DFT results

crystal; space group; case; functional; result; measured
tetragonal Be2SrP2; I4/mmm, No. 139; -; a search for surface states (r2SCAN); "calculated reach of empty surface states into the gap 0.00 eV; calculated reach of filled surface states into the gap 0.02 eV; calculated part of the gap that surface states fill 0.02 eV"; -
trigonal Al3La2SrO9; P-3m1, No. 164; (10-12) surface; r2SCAN; surface energy 1.39 J/m²; -
monoclinic HgAg4Ge2S7; Cc, No. 9; -; r2SCAN+rVV10; "density 5.36 g/cm³; energy above competing phases 4 meV/atom; cohesive energy 3.36 eV/atom"; density = 5.321 g/cm³ (monoclinic, calculated from X-ray cell)
hexagonal GaInSe2; P63mc, No. 186; -; r2SCAN+rVV10; magnetic moment 0.00 μB per atom; -